DFT results

According to r2SCAN meta-GGA, the Mo<sub>Al</sub> defect in Ga<sub>7</sub>AlAs<sub>8</sub> (F-43m, no. 216) (an ordered alloy) (remark: this charge state isn't settled) has a distance from the Mo atom to its nearest neighbour, As (charge 0) of 2.49 Å and a displacement of the Mo atom from the lattice site (charge 0) of 0.07 Å.